{"compound": "(001) Pd₂Au₂AgCu₂ surface", "space_group": "#12", "system": "slab thickness = 17.7 Å", "method": "LDA", "remark": "doubtful: it includes the strain energy of another functional's geometry", "specific surface energy [J/m2]": 1.81}
{"compound": "HgZn₅S₃Se₃", "space_group": "#6", "system": "P(S) center (next to 2 Hg and 2 Zn), substituted fraction x = 1/6", "method": "r2SCAN+SOC", "remark": "doubtful: it includes the strain energy of another functional's geometry", "substitution energy [eV]": 1.88}
{"compound": "ordered Hf₀.₄Zr₀.₆Se₂", "space_group": "#12", "method": "rVV10", "remark": "doubtful: the gap is so narrow that the bands may be inverted", "orientationally averaged effective hole mass (harmonic average) [m₀]": 0.416}
{"compound": "MgSiPAs", "space_group": "#24", "system": "Sb(As) center, substituted fraction x = 1/10", "method": "HSE06", "remark": "doubtful: it includes the strain energy of another functional's geometry", "substitution energy [eV]": 0.90}
{"compound": "ScIn3Al4N8", "space_group": "C2", "method": "LDA", "calculated width of the largest electronic gap close to E_F [eV]": 1.914, "calculated occupied-unoccupied gap [eV]": 1.914}
{"compound": "Mg₄IrCu", "space_group": "#97", "method": "GGA-PBEsol", "density of states within about 0.4 eV of the Fermi energy [states/eV per atom]": 0.288}
{"compound": "Ca2Au6Sb", "space_group": "P-3m1", "system": "(10-10) surface, 22.0 Å film", "method": "HSE06", "density of states within about 0.2 eV of the Fermi energy [states/eV per atom]": 0.277}
{"compound": "Ti₂Pt₂InSb", "space_group": "#122", "system": "Ti(Pt)⁰ center, supercell size: 24 atoms", "method": "HLE16", "calculated occupied-unoccupied gap [eV]": 0.000}